| Crystal | System | Functional | Distance between Si and its 3 nearest Ge neighbours [Å] | Stretching force constant between silicon and each of its 3 nearest germanium atoms [eV/Å²] | d(Si–Ge) for the 4th nearest Ge atom [Å] | Spring constant along the line from silicon to the 4th closest germanium atom [eV/Å²] | 5th to 10th shortest Si–Ge interatomic distance [Å] | Si–Ge stretching force constant for the 5th to 10th nearest Ge atoms [eV/Å²] |
|---|---|---|---|---|---|---|---|---|
| diamond-cubic Ge | interstitial silicon, in the q = +2 charge state | r²SCAN | 2.57 | 3.2 | 2.58 | 3.2 | 2.91 | 1.4 |